Calculated properties

NaBC(11-20) (space group P63/mmc) (7.0 Å thick film) was studied in HSE06, where its surface energy equals 1.49 J/m².

Sc4S (space group R-3m) was studied in r2SCAN, where its density of states within about 0.4 eV of the Fermi level equals 1.253 states/eV per atom.

AuSn3Te4 (space group R3m) was studied in r2SCAN, where its lattice constant a equals 4.387 Å and its lattice constant c equals 46.19 Å.

Within MACE-MPA-0 (machine-learned potential), Ta5Ru(100) (space group C2/m) (19.4 Å thick film) is found to have a surface energy of 2.90 J/m².

Within M06-SX, Mg2Cd5HgTe8 (space group Cm) is found to have a computed widest gap near the Fermi level of 1.766 eV and a computed gap between filled and empty levels of 1.766 eV.

Within r²SCAN+rVV10, KGeO6I(11-20) (space group P312) (5.0 Å thick film) is found to have a surface energy of 0.97 J/m².

YAlN2(010) (space group Pna21) (10.5 Å thick film) was studied in HSE06, where its surface energy equals 1.50 J/m².

A neutral La vacancy (V_{La}) in La2NiZnO6 (space group C2/m) (40-atom simulation cell) was studied in HSEsol (remark: doubtful), where its computed widest gap near the Fermi level equals 0.670 eV and its net spin moment of the cell equals 3 μB.

Ga4NPAs2(100) (space group I-42m) (10.6 Å thick film) was studied in PBEsol, where its surface energy equals 1.16 J/m².

A sheet of TeSe2 (space group R-3m) (3 layers) was studied in HSE06+D3, where its cleavage energy equals 0.23 J/m².

LaAgOSe(100) (space group P4/nmm) (4.1 Å thick film) was studied in HSE06, where its surface energy equals 0.65 J/m².

Within SevenNet-l3i5 (machine-learned potential), MgTiIrPt (space group I-4m2) is found to have an elastic constant C44 of 76.42 GPa, a Poisson's ratio (Hill average) of 0.393, a longitudinal speed of sound in a polycrystal of 4.463 km/s, a transverse speed of sound in a polycrystal of 1.875 km/s and an elastic Debye temperature of 254.1 K.

Within r2SCAN, the (001) surface of BiRhO3 (space group Pnma) (10.6 Å film) is found to have a mean distance to the nearest neighbour of 2.054 Å, a distance between the film's outermost nuclei of 9.550 Å and a shortest distance between two atoms of 1.986 Å.

An atomically thin sheet of Pt3TeS5 was studied in r2SCAN (remark: doubtful), where its ionization energy equals 5.57 eV.

Ge substituting for Sc (8-fold site) in Sc5Si3 (space group P63/mcm) (1 in 20) was studied in r2SCAN, where its substitution energy equals 2.04 eV.

Within HSEsol, an atomically thin sheet of FeNiTe (space group P-3m1) (2-layer-thick film) is found to have a largest spin moment on one atom of 3.182 μB.

LaAg2Sn2(100) (space group I4/mmm) (9.0 Å thick film) was studied in r2SCAN, where its work function equals 3.83 eV.

Within r2SCAN, a neutral Ru-on-Fe antisite (next to 4 Fe and 4 Ru) in RuFe2Ga (space group F-43m) (32-atom cell) is found to have a density of states within about 0.4 eV of the Fermi level of 0.717 states/eV per atom, a spin polarisation near the Fermi level of -41.18 %, a net spin moment of the cell of 46.58 μB and a largest spin moment on one atom of 2.930 μB.

Nb replacing Co (Nb_{Co}) in B2 CoSi (substitution level 1/16) was studied in r²SCAN+rVV10 (remark: doubtful), where its substitution energy equals 1.23 eV.

Within HSE06, HfZr3S6 (space group C2/m) is found to have a density of states within about 0.4 eV of the Fermi level of 0.336 states/eV per atom.

Sb substituting for Si (site 3 of 5) in VCoNi3Si7 (space group Amm2) (1 in 14) was studied in HSE06, where its substitution energy equals 1.81 eV.

NbPdGa (space group I4mm) was studied in PBEsol, where its elastic Debye temperature equals 377.1 K.

MgAgF4(001) (space group P21/c) (13.5 Å thick film) was studied in r2SCAN, where its surface energy equals 0.65 J/m².

Within r²SCAN+rVV10, the (100) surface of Tl2MnSiSe4 (space group I-42m) (7.9 Å film) (remark: not the ground state) is found to have a magnetic moment of 0.62 μB per atom.